Computed values

| formula | system | theory | remark | ETS − EIS without zero-point energy [eV] |
|---|---|---|---|---|
| outward diffusion of O at the Si-terminated tetragonal WSi2(112) surface | the most weakly bound atom of an adsorbed layer of 4.8 O atoms/nm² (4 per cell), with the others left on the surface, from its most stable site up to 2.15 Å deep to that on the surface | r²SCAN+rVV10 on rescaled rev-vdW-DF2 geometries | not checked against measurements; a lower route may have been missed; the saddle leads to a state with another adatom moved; not the effective barrier, as the route passes a lower minimum that would trap the atom | 0.35 |